Calculated properties

Calculations on the MnPd$_{2}$Zn (110) surface in Pmmm (9.0 Å film) with RPBE yield a work function of 4.40 eV.
Calculations on a sheet of SnGeBi4Se8 in Cm (2 layers) with LDA (remark: doubtful: the k-mesh, or the interpolation on it, may be too coarse) yield a work function of 5.83 eV.
Calculations on a 2D slab of NbS$_{4}$Se$_{2}$W$_{2}$ in Cm (2 layers) with LDA (remark: doubtful) yield a work function of 6.09 eV.
With r²SCAN, we obtain for the (11-20) surface of HfZr in P-6m2 (9.5 Å film) a work function of 3.12 eV.
Calculations on the BGaP$_{2}$ (11$\bar{2}$0) surface in R3m (5.2 Å film) with PBE yield a work function of 4.95 eV.
With PBE, we obtain for the Si$_{6}$Ta$_{2}$W (001) surface in C222 (19.6 Å film) a work function of 3.90 eV.
With PBEsol, we obtain for the rutile O$_{2}$V (001) surface (7.0 Å film) a work function of 4.71 eV. In the lab, O2V (P21/c) shows a work function of 4.81 eV.
Calculations on the CuNi (11$\bar{2}$0) surface in P$\bar{6}$m2 (6.2 Å film) with PBEsol yield a work function of 4.66 eV.
Calculations on the Al$_{3}$Co (111) surface in Pm$\bar{3}$m (13.0 Å film) with r²SCAN yield a work function of 4.36 eV.
Calculations on the Al$_{4}$Cu (010) surface in Immm (7.7 Å film) with LDA yield a work function of 4.55 eV.
With RPBE, we obtain for a (010) film of TiRe (about 9 Å thick ({110} on the underlying cubic axes), with Hf for the outermost Ti) a work function of 3.77 eV.
With WC, we obtain for the (110) surface of Li3In in Fm-3m (4.7 Å film) a work function of 3.14 eV.